Crystal, System, Functional, Remark, Result
gaseous CF3NO⁻, "doublet, anion of: trifluoronitrosomethane", ωB97X-D3(BJ), -, maximum Hirshfeld Nα − Nβ on one F atom 0.02; Hirshfeld Nα − Nβ for the C atom 0.06; Hirshfeld Nα − Nβ for the N atom 0.41; Hirshfeld Nα − Nβ for the O atom 0.48
gaseous HfF4(PMe3)⁺, "doublet, cation of: tetrafluoro(trimethylphosphine)hafnium", ωB97X-D3(BJ), -, maximum Hirshfeld Nα − Nβ on one F atom 0.02; trimethylphosphine ligand spin population (Hirshfeld analysis) 0.88
gaseous MoF4Cl, name: chlorotetrafluoromolybdenum, ωB97X-D3(BJ), -, maximum Hirshfeld Nα − Nβ on one F atom 0.08; Hirshfeld Nα − Nβ for the Cl atom 0.06
gaseous WF5(NEt2)⁻, "doublet, anion of: (diethylamido)pentafluorotungsten", ωB97X-D3(BJ), -, maximum Hirshfeld Nα − Nβ on one F atom 0.05; spin population on the NEt₂ group from Hirshfeld partitioning 0.03
gaseous WF5(OEt)⁺, "doublet, cation of: ethoxopentafluorotungsten", ωB97X-D3(BJ), the ion is at best metastable, maximum Hirshfeld Nα − Nβ on one F atom 0.02; integrated Hirshfeld spin density on the ethoxo ligand 0.96
gaseous MoF4Cl⁻, "triplet, anion of: chlorotetrafluoromolybdenum", ωB97X-D3(BJ), -, maximum Hirshfeld Nα − Nβ on one F atom 0.10; Hirshfeld Nα − Nβ for the Cl atom 0.09
gaseous IrF3Cl⁻, "triplet, anion of: chlorotrifluoroiridium", ωB97X-D3(BJ), -, maximum Hirshfeld Nα − Nβ on one F atom 0.16; Hirshfeld Nα − Nβ for the Cl atom 0.05